Simulation summary

| crystal | symmetry | case | functional | remark | surface energy per unit area [J/m^2] |
|---|---|---|---|---|---|
| CCr₂NNb₂ (110) | P4mm, #99 | 6.4 Å film | GGA-PBE | doubtful: it includes the strain energy of another functional's geometry | 1.88 |